Relaxed structures from a DFT study of Zn on Ga's site at the As core of the perfect 60° dislocation in GaAs (F-43m)

They can include metastable forms and reference structures, such as a clean host or a free molecule. Learned potentials proposed many of the starting structures, and made any amorphous part.

The defect in the dipole's cell (As288Ga287Zn, charge -1), relaxed in r2SCAN:
576
Lattice="18.9511 -19.7375 -0.8986 22.6495 19.7375 0.508 0 0 16.0337" pbc="T T T"
As 24.823 -0.432 -0.227
As 23.017 -3.709 0.014
Ga 18.335 -2.878 -0.002
Ga 25.321 -2.869 0.016
Ga 23.185 -6.173 0.142
As 16.101 -3.753 0.088
As 20.642 -16.862 0.21
Ga 23.025 -16.031 0.206
As 23.196 -13.562 0.236
As 25.613 -10.279 0.231
Ga 20.934 -9.455 0.222
As 20.878 -6.993 0.163
As 27.959 -6.917 0.207
Ga 16.271 -6.191 0.223
As 30.336 -3.431 0.19
Ga 16.124 -16.035 0.268
As 16.278 -13.581 0.327
Ga 25.567 -12.775 0.252
Ga 18.585 -12.742 0.266
As 18.628 -10.286 0.267
Ga 27.96 -9.439 0.271
Ga 30.3 -5.99 0.273
Ga 14.073 -9.478 0.386
As 14.015 -7.058 0.389
Ga 11.647 -3.012 0.41
As 11.142 -0.643 0.375
As 11.787 -10.286 0.512
Ga 32.874 -2.736 0.495
Ga 9.476 -6.365 0.621
As 7.162 -7.048 0.726
As 9.473 -3.985 0.745
As 40.423 -0.437 0.664
As 33.5 -0.314 0.738
Ga 35.912 0.447 0.694
As 36.461 2.87 0.838
Ga 5.167 -2.855 0.877
Ga 1.197 0.441 1.048
Ga 32.138 3.974 1.009
Ga 34.446 7.046 0.961
As 5.699 -0.444 1.072
Ga 8.113 0.359 1.065
As 8.819 2.731 1.133
As 29.902 3.114 1.145
As 32.132 6.362 1.061
Ga 27.56 7.078 1.241
Ga 29.814 10.284 1.165
Zn 11.346 3.437 1.279
As 11.314 5.984 1.253
Ga 13.614 6.921 1.326
As 13.659 9.448 1.275
As 27.522 9.498 1.258
Ga 15.997 10.273 1.349
Ga 25.329 13.59 1.341
Ga 25.443 3.745 1.413
As 18.4 6.15 1.408
As 25.312 6.19 1.354
Ga 20.703 6.981 1.404
As 20.666 9.443 1.377
Ga 22.969 10.281 1.352
As 23.025 12.738 1.381
As 16.063 12.763 1.355
Ga 18.421 13.558 1.397
As 25.5 16.04 1.42
As 14.434 -0.539 1.548
As 16.245 2.836 1.463
As 23.21 2.861 1.505
Ga 18.542 3.682 1.492
As 18.619 16.023 1.459
Ga 20.994 16.865 1.467
Ga 16.661 0.39 1.667
Ga 23.617 0.422 1.733
As 21.363 -0.441 1.752
As 28.273 -0.354 1.774
As 19.52 -3.717 2.025
Ga 21.794 -2.881 1.987
As 26.604 -3.655 2.065
Ga 14.93 -2.915 2.071
Ga 28.948 -2.768 2.123
Ga 30.267 0.907 2.067
Ga 19.537 -16.024 2.223
Ga 22.047 -12.738 2.24
As 22.098 -10.271 2.229
Ga 24.431 -9.457 2.224
As 17.424 -7.014 2.227
As 24.392 -6.979 2.162
Ga 19.702 -6.171 2.159
Ga 26.718 -6.136 2.187
As 17.199 -16.883 2.26
As 19.714 -13.566 2.263
Ga 15.185 -12.728 2.346
As 29.117 -10.311 2.299
Ga 17.488 -9.459 2.275
As 31.476 -6.883 2.309
As 15.203 -10.294 2.375
Ga 12.873 -6.26 2.411
As 12.751 -3.851 2.395
Ga 10.641 -9.517 2.539
Ga 33.852 -6.12 2.454
As 34.013 -3.634 2.506
As 10.616 -7.121 2.598
Ga 36.449 -2.861 2.57
As 36.967 -0.43 2.688
Ga 39.351 0.422 2.678
Ga 6.075 -6.203 2.754
Ga 8.464 -3.085 2.791
Ga 32.569 0.734 2.786
As 6.161 -3.774 2.854
Ga 35.463 3.792 2.863
As 35.542 6.214 2.944
As 2.266 -0.416 3.047
As 33.172 3.089 2.981
As 9.054 -0.721 3.079
Ga 4.646 0.437 3.075
As 5.194 2.862 3.111
Ga 7.651 3.601 3.109
Ga 30.996 7.12 3.089
As 30.965 9.52 3.147
Ga 28.759 3.908 3.167
As 7.771 6.103 3.159
As 28.718 6.315 3.228
Ga 10.157 6.893 3.208
As 12.684 2.701 3.294
As 14.872 6.114 3.347
As 24.111 9.458 3.348
Ga 12.486 10.319 3.256
Ga 26.392 10.309 3.279
As 26.426 12.744 3.328
Ga 13.159 0.271 3.444
As 26.597 2.917 3.423
Ga 14.972 3.618 3.436
As 21.88 6.161 3.412
Ga 17.192 6.96 3.396
Ga 24.157 7.009 3.362
As 17.176 9.442 3.361
Ga 19.503 10.262 3.381
As 19.569 12.729 3.399
Ga 21.898 13.565 3.395
Ga 24.43 16.89 3.441
As 19.765 2.858 3.521
Ga 22.035 3.704 3.493
As 22.094 16.022 3.461
As 17.897 -0.446 3.719
Ga 20.154 0.411 3.714
Ga 27.041 0.5 3.725
As 24.822 -0.432 3.781
As 23.017 -3.709 4.022
Ga 18.334 -2.877 4.007
Ga 25.321 -2.869 4.024
As 16.099 -3.753 4.092
As 20.641 -16.861 4.221
Ga 23.023 -16.029 4.216
As 23.195 -13.561 4.245
As 25.612 -10.279 4.239
Ga 20.934 -9.455 4.23
As 20.878 -6.993 4.171
As 27.958 -6.916 4.218
Ga 16.27 -6.191 4.23
Ga 23.184 -6.173 4.15
As 30.336 -3.432 4.199
Ga 16.124 -16.035 4.277
As 16.278 -13.581 4.335
Ga 25.566 -12.775 4.252
Ga 18.585 -12.742 4.274
As 18.628 -10.286 4.275
Ga 27.957 -9.438 4.28
Ga 30.3 -5.991 4.281
Ga 14.072 -9.477 4.394
As 14.014 -7.057 4.397
Ga 11.646 -3.013 4.42
As 11.144 -0.642 4.383
As 11.787 -10.286 4.52
Ga 32.874 -2.736 4.504
Ga 9.476 -6.364 4.629
As 7.162 -7.047 4.734
As 40.423 -0.437 4.673
As 33.499 -0.314 4.747
Ga 35.911 0.447 4.703
As 9.472 -3.984 4.752
As 36.46 2.87 4.847
Ga 5.173 -2.852 4.883
Ga 32.138 3.974 5.017
Ga 34.446 7.047 4.97
As 5.715 -0.439 5.078
Ga 8.15 0.338 5.066
Ga 1.196 0.441 5.057
As 8.834 2.747 5.133
As 32.132 6.362 5.069
As 29.902 3.115 5.153
As 11.318 5.995 5.25
Ga 27.561 7.079 5.25
Ga 29.814 10.285 5.173
Ga 11.399 3.433 5.256
Ga 13.649 6.913 5.328
As 13.656 9.442 5.282
As 27.522 9.498 5.267
Ga 25.331 13.591 5.349
Ga 25.443 3.745 5.421
As 18.403 6.151 5.414
As 25.313 6.19 5.362
Ga 20.706 6.982 5.412
As 20.667 9.444 5.385
Ga 15.997 10.269 5.356
Ga 22.97 10.282 5.36
As 23.026 12.739 5.389
As 16.061 12.76 5.363
Ga 18.421 13.557 5.406
As 25.504 16.042 5.428
As 16.264 2.833 5.476
As 23.21 2.862 5.513
Ga 18.557 3.684 5.505
As 18.618 16.022 5.468
Ga 20.993 16.864 5.475
As 14.452 -0.548 5.561
Ga 16.677 0.386 5.68
Ga 23.618 0.422 5.742
As 21.364 -0.441 5.759
As 28.273 -0.355 5.782
As 19.521 -3.718 6.033
Ga 21.795 -2.882 5.995
As 26.604 -3.655 6.074
Ga 14.936 -2.927 6.082
Ga 28.948 -2.769 6.131
Ga 30.267 0.907 6.074
Ga 19.537 -16.024 6.232
Ga 22.047 -12.737 6.249
As 22.098 -10.27 6.237
Ga 24.43 -9.458 6.233
As 17.424 -7.014 6.234
As 24.392 -6.979 6.17
Ga 19.702 -6.172 6.167
Ga 26.718 -6.136 6.197
As 17.199 -16.883 6.269
As 19.714 -13.565 6.271
As 29.12 -10.322 6.302
Ga 17.488 -9.459 6.283
As 31.475 -6.888 6.317
Ga 15.184 -12.728 6.354
As 15.202 -10.294 6.383
Ga 12.873 -6.261 6.419
As 12.752 -3.85 6.405
Ga 10.641 -9.517 6.547
Ga 33.851 -6.123 6.462
As 34.012 -3.636 6.514
As 10.615 -7.12 6.606
Ga 36.448 -2.862 6.578
As 36.967 -0.431 6.696
Ga 39.351 0.421 6.687
Ga 6.075 -6.203 6.763
Ga 8.465 -3.09 6.798
Ga 32.569 0.734 6.795
As 6.161 -3.773 6.863
Ga 35.463 3.792 6.871
As 33.171 3.089 6.99
As 35.541 6.214 6.952
As 9.055 -0.725 7.097
As 2.272 -0.415 7.054
Ga 4.656 0.436 7.08
As 5.21 2.863 7.113
Ga 7.668 3.612 7.135
Ga 30.996 7.12 7.097
Ga 28.76 3.908 7.175
As 7.766 6.107 7.168
As 28.718 6.315 7.236
Ga 10.15 6.879 7.235
As 30.966 9.52 7.155
As 12.675 2.703 7.327
Ga 12.488 10.314 7.266
Ga 26.393 10.309 7.287
As 26.426 12.744 7.337
Ga 13.154 0.237 7.441
As 26.598 2.917 7.431
Ga 14.994 3.629 7.435
As 14.878 6.119 7.362
As 21.881 6.161 7.421
Ga 17.203 6.962 7.406
Ga 24.159 7.009 7.37
As 17.177 9.442 7.37
As 24.112 9.458 7.357
Ga 19.504 10.263 7.389
As 19.569 12.729 7.407
Ga 21.898 13.565 7.403
Ga 24.433 16.891 7.448
As 19.771 2.857 7.532
Ga 22.04 3.704 7.503
As 22.096 16.023 7.469
As 17.904 -0.448 7.731
Ga 20.161 0.41 7.724
Ga 27.042 0.501 7.733
As 24.823 -0.431 7.789
As 23.018 -3.71 8.03
Ga 18.339 -2.881 8.016
Ga 25.321 -2.868 8.033
As 16.103 -3.756 8.103
As 20.648 -16.861 8.226
Ga 23.033 -16.029 8.223
As 25.612 -10.279 8.248
Ga 20.933 -9.455 8.239
As 20.878 -6.994 8.179
As 27.959 -6.922 8.224
Ga 16.272 -6.194 8.24
Ga 23.185 -6.174 8.159
As 30.336 -3.434 8.207
Ga 16.122 -16.035 8.285
As 16.278 -13.581 8.343
As 23.196 -13.561 8.253
Ga 25.565 -12.774 8.269
Ga 18.584 -12.742 8.282
As 18.628 -10.286 8.282
Ga 27.959 -9.446 8.289
Ga 30.3 -5.994 8.29
Ga 14.073 -9.478 8.402
As 14.015 -7.057 8.406
Ga 11.648 -3.017 8.432
As 11.142 -0.644 8.402
As 11.787 -10.286 8.528
Ga 32.873 -2.737 8.512
Ga 9.476 -6.365 8.638
As 7.163 -7.046 8.743
As 40.426 -0.437 8.681
Ga 35.911 0.447 8.711
As 9.472 -3.984 8.762
As 33.499 -0.315 8.755
Ga 5.173 -2.853 8.893
As 36.459 2.869 8.855
Ga 32.138 3.974 9.026
Ga 34.446 7.047 8.978
As 5.713 -0.439 9.089
Ga 8.146 0.331 9.083
Ga 1.2 0.441 9.064
As 32.132 6.362 9.078
As 8.828 2.744 9.156
As 29.902 3.115 9.162
Ga 29.815 10.285 9.182
Ga 11.37 3.444 9.289
As 11.318 5.998 9.27
Ga 13.653 6.915 9.345
Ga 27.561 7.079 9.258
As 13.656 9.442 9.293
As 27.522 9.498 9.275
Ga 25.446 3.746 9.43
As 18.404 6.151 9.425
As 25.313 6.191 9.371
Ga 20.708 6.982 9.421
As 20.667 9.444 9.394
Ga 15.999 10.268 9.366
Ga 22.971 10.282 9.369
As 23.027 12.739 9.398
As 16.061 12.759 9.371
Ga 18.421 13.556 9.414
Ga 25.331 13.591 9.358
As 25.504 16.042 9.437
As 16.258 2.832 9.483
As 23.214 2.861 9.522
Ga 18.557 3.684 9.51
As 18.619 16.021 9.476
Ga 20.994 16.864 9.483
As 14.45 -0.547 9.567
Ga 16.678 0.383 9.687
As 21.367 -0.442 9.769
As 28.273 -0.355 9.79
Ga 23.62 0.422 9.751
As 19.523 -3.719 10.042
Ga 21.797 -2.883 10.004
As 26.605 -3.655 10.081
Ga 14.936 -2.93 10.09
Ga 28.948 -2.769 10.139
Ga 30.267 0.907 10.083
Ga 19.537 -16.024 10.237
As 22.098 -10.27 10.245
Ga 24.43 -9.458 10.243
As 17.425 -7.016 10.243
As 24.392 -6.979 10.179
Ga 19.703 -6.173 10.176
Ga 26.718 -6.137 10.204
As 17.199 -16.883 10.275
As 19.714 -13.565 10.278
Ga 22.047 -12.737 10.258
As 29.12 -10.323 10.314
Ga 17.489 -9.461 10.292
As 31.475 -6.887 10.325
Ga 15.184 -12.729 10.362
As 15.203 -10.295 10.391
Ga 12.874 -6.263 10.428
As 12.752 -3.852 10.416
Ga 33.851 -6.123 10.471
As 34.012 -3.636 10.523
Ga 10.641 -9.517 10.556
As 10.616 -7.12 10.615
Ga 36.448 -2.862 10.586
As 36.967 -0.431 10.703
Ga 39.351 0.421 10.693
Ga 6.075 -6.203 10.772
Ga 8.464 -3.091 10.81
Ga 32.569 0.734 10.803
As 6.16 -3.774 10.873
Ga 35.463 3.792 10.88
As 33.171 3.089 10.998
As 35.541 6.214 10.96
As 9.05 -0.726 11.114
As 2.272 -0.415 11.062
Ga 4.655 0.436 11.093
As 5.209 2.863 11.124
Ga 30.997 7.12 11.106
Ga 7.667 3.612 11.165
Ga 28.76 3.908 11.184
As 7.766 6.107 11.182
As 28.718 6.315 11.245
As 30.966 9.52 11.163
As 12.672 2.702 11.329
Ga 10.15 6.878 11.263
Ga 12.488 10.314 11.278
Ga 26.393 10.309 11.296
As 26.426 12.744 11.345
As 26.598 2.917 11.441
Ga 14.992 3.629 11.445
As 14.878 6.118 11.376
As 21.881 6.161 11.43
Ga 17.202 6.962 11.417
Ga 24.159 7.009 11.379
As 17.177 9.442 11.38
As 24.112 9.458 11.365
Ga 19.504 10.263 11.398
As 19.569 12.729 11.416
Ga 21.898 13.565 11.412
Ga 13.155 0.234 11.451
As 19.771 2.857 11.539
Ga 22.041 3.704 11.51
As 22.096 16.023 11.477
Ga 24.433 16.891 11.457
As 17.903 -0.449 11.739
Ga 20.16 0.41 11.731
Ga 27.042 0.5 11.742
As 24.824 -0.432 11.798
As 23.018 -3.71 12.039
Ga 18.339 -2.881 12.024
Ga 25.322 -2.869 12.041
As 16.105 -3.759 12.11
As 20.641 -16.861 12.232
Ga 23.023 -16.029 12.23
Ga 20.934 -9.455 12.248
As 20.878 -6.994 12.189
As 27.959 -6.918 12.231
Ga 16.273 -6.196 12.247
Ga 23.185 -6.174 12.167
As 30.336 -3.432 12.215
Ga 16.124 -16.035 12.293
As 23.195 -13.561 12.261
Ga 25.566 -12.775 12.286
Ga 18.585 -12.742 12.291
As 18.628 -10.287 12.292
As 25.612 -10.279 12.257
Ga 27.958 -9.439 12.298
Ga 30.3 -5.991 12.298
As 16.278 -13.581 12.352
Ga 14.073 -9.479 12.411
As 14.016 -7.059 12.414
Ga 11.647 -3.018 12.443
As 11.142 -0.644 12.412
As 11.787 -10.287 12.537
Ga 32.874 -2.736 12.52
Ga 9.476 -6.365 12.647
As 40.423 -0.437 12.688
Ga 35.911 0.447 12.719
As 7.162 -7.047 12.751
As 9.471 -3.985 12.773
As 33.5 -0.314 12.763
Ga 5.171 -2.852 12.903
As 36.46 2.87 12.863
Ga 32.138 3.974 13.034
Ga 34.446 7.046 12.987
As 5.713 -0.439 13.099
Ga 8.146 0.337 13.101
Ga 1.197 0.441 13.071
As 32.132 6.362 13.086
As 8.831 2.745 13.177
As 29.902 3.114 13.171
Ga 29.814 10.284 13.19
Ga 11.4 3.429 13.325
As 11.317 5.993 13.29
Ga 27.561 7.079 13.267
As 13.656 9.442 13.303
As 27.522 9.498 13.284
Ga 25.444 3.745 13.439
As 18.403 6.151 13.436
As 25.313 6.19 13.379
Ga 13.648 6.914 13.361
Ga 20.706 6.982 13.43
As 20.667 9.444 13.402
Ga 15.997 10.268 13.376
Ga 22.97 10.282 13.377
As 23.026 12.739 13.406
As 16.061 12.76 13.38
Ga 18.42 13.556 13.423
Ga 25.33 13.591 13.366
As 25.503 16.042 13.446
As 16.261 2.834 13.49
As 23.211 2.861 13.531
Ga 18.555 3.683 13.515
As 18.618 16.021 13.484
Ga 20.993 16.864 13.491
As 14.45 -0.553 13.574
Ga 16.673 0.386 13.693
As 21.364 -0.441 13.778
As 28.273 -0.355 13.799
Ga 23.618 0.422 13.759
Ga 21.796 -2.882 14.013
As 19.522 -3.718 14.051
As 26.605 -3.655 14.09
Ga 14.937 -2.931 14.096
Ga 28.949 -2.768 14.148
Ga 30.267 0.907 14.093
Ga 19.537 -16.024 14.247
As 24.392 -6.979 14.187
Ga 19.702 -6.172 14.185
Ga 26.719 -6.136 14.213
As 17.199 -16.883 14.284
As 19.714 -13.566 14.287
Ga 22.047 -12.738 14.267
As 22.098 -10.271 14.254
As 29.118 -10.314 14.317
Ga 17.488 -9.46 14.301
Ga 24.431 -9.457 14.252
As 17.424 -7.015 14.253
As 31.476 -6.883 14.333
Ga 15.185 -12.728 14.371
As 15.203 -10.295 14.4
Ga 12.874 -6.264 14.436
As 12.754 -3.855 14.423
Ga 33.852 -6.12 14.48
As 34.012 -3.634 14.531
Ga 10.641 -9.518 14.564
As 10.616 -7.121 14.623
Ga 36.449 -2.861 14.595
As 36.967 -0.43 14.712
Ga 39.351 0.421 14.702
Ga 6.074 -6.205 14.78
Ga 8.46 -3.09 14.82
Ga 32.57 0.734 14.812
As 6.157 -3.776 14.881
Ga 35.463 3.792 14.888
As 33.172 3.089 15.007
As 35.542 6.213 14.969
As 9.038 -0.727 15.13
As 2.266 -0.416 15.07
Ga 4.646 0.438 15.099
As 5.194 2.862 15.126
Ga 30.996 7.119 15.114
Ga 7.649 3.601 15.188
Ga 28.76 3.908 15.192
As 7.772 6.103 15.19
As 30.965 9.52 15.172
As 28.718 6.315 15.253
Ga 10.16 6.889 15.291
Ga 12.486 10.319 15.287
Ga 26.392 10.308 15.304
Ga 13.142 0.267 15.435
As 12.665 2.706 15.368
As 26.597 2.917 15.449
Ga 14.961 3.618 15.437
As 14.871 6.116 15.388
As 21.88 6.161 15.439
Ga 17.192 6.96 15.425
Ga 24.157 7.008 15.387
As 17.176 9.442 15.388
As 24.111 9.457 15.374
Ga 19.503 10.262 15.406
As 19.569 12.729 15.424
As 26.425 12.743 15.354
Ga 21.897 13.565 15.42
As 19.765 2.858 15.549
Ga 22.035 3.704 15.519
As 22.094 16.022 15.485
Ga 24.43 16.89 15.465
As 17.897 -0.446 15.748
Ga 20.154 0.411 15.74
Ga 27.041 0.5 15.751
